Simulation summary

[r²SCAN on r²SCAN+rVV10 geometries] aminated monoclinic HfO2(001), with 3.8 bridging NH2 and 3.8 bridging OH per nm², surface O atom (bonded to N and 2 Hf; 0.2 Å below the adsorbate-free surface's top heavy atom) beside reacted XeF2 (split into Xe (with no bond to the surface) and 2 × F (on Hf)), coverage 0.95 per nm² (remark: the surface is metastable, as it has a lower form; other products may be lower): Bader charge of O (ground state) = -0.83 e, Bader charge of O (with the core hole, counting its charge) = -0.47 e
[r²SCAN] hexagonal La2O3 in No. 164, nearest-neighbor Hf_La–Hf_La pair, charge +2, on the O site with 4 La at 2.37 to 2.45 Å, atom: O with 2 Hf at 2.22 Å, 4 La at 2.66 to 3.25 Å and 3 O at 2.83 to 2.87 Å, 2.2 Å from the defect: Bader charge of O (ground state) = -1.41 e, change in the Bader charge of O (from the perfect crystal) = 0.03 e